{"compound": "amorphous AlOF", "system": "reaction Al(NH3)* + 3 F* → Al vacancy + AlF3(NH3)(g) at a top Al atom (originally bonded to 4 F and 2 O), on a reconstructed surface, cell area 1.39 nm²", "method": "rev-vdW-DF2//r2SCAN+rVV10", "remark": "not checked against measurements; a state may be metastable; one site of one small amorphous model", "E_des(etch product) [eV]": 4.09}
{"compound": "beta-ZrF4 (100)", "system": "reaction Zr(THF)2* + 4 F* → Zr vacancy + ZrF4(THF)2(g) at a top Zr atom (originally bonded to 6 F), in-plane supercell area: 1.54 nm2", "method": "r2SCAN+rVV10", "remark": "not checked against measurements", "E_des(etch product) [eV]": 4.18}